Computed values

When Ag3 Cs1 Rb2 Sb2 (space group R3m, No. 160) is calculated with r2SCAN, the magnetic moment per atom is 0.0 μB/atom.